[r²SCAN (our DFT code, free layers: 2, k points: 12, layers: 4)] O* on strained Co(0001) (ε = -2%): O adsorption energy at 1/4 ML = -2.67 eV, O adsorption energy from 1/4 to 1/2 ML = -1.73 eV
[r²SCAN (VASP, free layers: 2, k points: 12, layers: 6)] oxygen on a monolayer of Ir on Pt on Pd(111): O adsorption energy at 1/4 ML = -2.29 eV
[r²SCAN (VASP, free layers: 3, k points: 12, layers: 6)] O adsorbed on monolayer Tc on Ir(111): O adsorption energy at 1/4 ML = -3.93 eV, O adsorption energy from 1/4 to 1/2 ML = -3.58 eV, O adsorption energy from 1/2 to 1 ML = -3.21 eV
[RPA (GPAW)] O-covered Sc monolayer on Sc/Hf(0001): O adsorption energy at 1/4 ML = -6.22 eV
[the mean of r²SCAN and BEEF-vdW] oxygen on a monolayer of Fe on V on Fe(110) at -1.3% strain (remark: a layer is far from its own lattice): O adsorption energy at 1/4 ML = -3.34 eV, energy of swapping the top two layers under oxygen = -0.59 eV/atom
[the mean of r²SCAN and BEEF-vdW] O adsorbed on monolayer Mo on Pd(111): O adsorption energy at 1/4 ML = -4.08 eV, O adsorption energy from 1/4 to 1/2 ML = -4.08 eV, energy of swapping the top two layers under oxygen = 0.92 eV/atom
[HSE06 (our DFT code, free layers: 2, k points: 12, layers: 4)] oxygen on Ir(111) at +6.5% strain: O adsorption energy at 1/4 ML = -2.69 eV, change in work function at 1/4 ML = 0.12 eV
[r²SCAN (our DFT code, four layers)] O-covered Cu–Ir–Cu(111) surface under a strain of +2% (remark: a layer is far from its own lattice): O adsorption energy at 1/4 ML = -2.28 eV, O adsorption energy from 1/4 to 1/2 ML = -0.57 eV
[r²SCAN (our DFT code, free layers: 2, k points: 12, layers: 4, spin orbit: False)] O-covered Pd–Pt–Pd(111) surface under a strain of -3%: O adsorption energy at 1/4 ML = -1.35 eV, O adsorption energy from 1/4 to 1/2 ML = -0.48 eV
[RPA (VASP)] oxygen on Fe(110) at -1.3% strain: O adsorption energy at 1/4 ML = -3.33 eV
[r²SCAN (VASP)] O* on strained Re(0001) (ε = +2%): O adsorption energy at 1/4 ML = -3.90 eV, O adsorption energy from 1/4 to 1/2 ML = -3.84 eV
[RPA (VASP)] oxygen chemisorbed on a one-atom-thick technetium overlayer on the (111) face of gold at -0.5 percent strain: O adsorption energy at 1/4 ML = -3.92 eV, O adsorption energy from 1/4 to 1/2 ML = -3.97 eV
[the mean of r²SCAN and BEEF-vdW] oxygen on V(110) at -3% strain: O adsorption energy at 1/4 ML = -5.04 eV, O adsorption energy from 1/4 to 1/2 ML = -4.29 eV, O adsorption energy from 1/2 to 1 ML = -3.18 eV, change in work function at 1/4 ML = -0.25 eV, upright O vibration at 1/4 ML = 510 cm⁻¹, energy of swapping the top two layers under oxygen = 0.00 eV/atom
[the mean of r²SCAN and BEEF-vdW] O adsorbed on monolayer Co on Ni(111): O adsorption energy at 1/4 ML = -2.63 eV, energy of swapping the top two layers under oxygen = 0.064 eV/atom
[r²SCAN (VASP, cutoff ev: 650, free layers: 2, k points: 12, layers: 4)] O* on strained Zr(0001) (ε = +2%): O adsorption energy at 1/4 ML = -6.38 eV, upright O vibration at 1/4 ML = 427 cm⁻¹
[BEEF-vdW (VASP, free layers: 2, k points: 12, layers: 4)] O-covered Rh–Ir–Rh(111) surface under a strain of +1%: O adsorption energy at 1/4 ML = -1.82 eV, O adsorption energy from 1/4 to 1/2 ML = -1.43 eV